Calculated properties

[PET-MAD-S 1.6 (machine-learned potential)] Ir3PtAl4 (P4/mmm): atomic volume = 13.8 A^3/atom
[r2SCAN] triclinic zirconium cadmium oxide Zr4Cd2O (P-1, no. 2): atomic volume = 19.4 A^3/atom